Experiment gives FeAsTe (arsenopyrite type, P21/c) a density of 7.98 g/cm³ (298 K, X-ray density). r2SCAN gives arsenopyrite-type FeAsTe (without spin polarization) a density ρ of 7.98 g/cm^3 and an atomisation energy per atom of 3.38 eV/atom.
r2SCAN gives GdRhIn2 (Cmcm) a density ρ of 9.30 g/cm^3, a formation energy ΔE<sub>cp</sub> relative to the most competing phases of -25 meV/atom, an atomisation energy per atom of 4.27 eV/atom and a DOS(E<sub>F</sub>) of 0.48 per eV per atom.
In experiments on CeFeO3 (Pnma), the density is 6.827 g/cm³ (perovskite, from unit-cell volume). r2SCAN predicts that CeFeO3 (Pnma) has a density ρ of 6.80 g/cm^3, a formation energy ΔE<sub>cp</sub> relative to the most competing phases of 39 meV/atom and an atomisation energy per atom of 6.20 eV/atom.
r2SCAN+U gives LiV2F6 (P312) a density ρ of 3.75 g/cm^3.
As measured, SnZrTe (P4/nmm) has a density of 7.826 g/cm³ (tetragonal, calculated from X-ray cell). r2SCAN gives SnZrTe (P4/nmm, No. 129) a density ρ of 7.61 g/cm^3, a formation energy ΔE<sub>cp</sub> relative to the most competing phases of -31 meV/atom, an atomisation energy per atom of 4.52 eV/atom and a DOS(E<sub>F</sub>) of 0.22 per eV per atom.
r2SCAN predicts that K2RuO4 (C2/m) has a density ρ of 3.24 g/cm^3 and an atomisation energy per atom of 4.25 eV/atom.
r2SCAN gives EuLi<sub>2</sub>BO<sub>4</sub> (I-42m, No. 121) a density ρ of 5.42 g/cm^3, a formation energy ΔE<sub>cp</sub> relative to the most competing phases of 94 meV/atom and an atomisation energy per atom of 5.46 eV/atom.
r2SCAN gives Zr<sub>4</sub>NiS<sub>8</sub> (P3m1, No. 156) a density ρ of 4.18 g/cm^3, a formation energy ΔE<sub>cp</sub> relative to the most competing phases of 34 meV/atom, an atomisation energy per atom of 5.57 eV/atom and a DOS(E<sub>F</sub>) of 0.26 per eV per atom.